DFT results

r²SCAN+rVV10 predicts that orthorhombic CsH$_{2}$I(100) (Pmmn) (10.8 Å thick layer) has a share of 589 nm light that the free film absorbs of 0.000 % and a share of 193 nm light that the free film absorbs of 11.82 %.

sX-LDA gives a nanosheet of hexagonal PtS$_{2}$ (P6$_{3}$mc) (4L) a share of 589 nm light that the free film absorbs of 19.00 % and a share of 193 nm light that the free film absorbs of 14.58 %.

PBEsol gives the (001) surface of LiCaSb (Pnma) (16.4 Å film) a share of 589 nm light that the free film absorbs of 13.77 % and a share of 193 nm light that the free film absorbs of 16.10 %.

r2SCAN predicts that L-Mg$_{2}$NF(001) (7.5 Å thick layer) has a share of 589 nm light that the free film absorbs of 0.000 % and a share of 193 nm light that the free film absorbs of 6.592 %.

rev-vdW-DF2 predicts that a nanosheet of orthorhombic NbO$_{2}$I (Pnma) (1 layer thick) has a share of 589 nm light that the free film absorbs of 3.372 % and a share of 193 nm light that the free film absorbs of 12.61 %.